Simulation summary

r2SCAN gives the (1 0 2) surface of Cu2LaSn2 [P4/nmm] a surface energy of 1.00 J/m². r2SCAN gives C4Ga4Ge [P6_3mc] a formation energy of 0.46 eV per atom.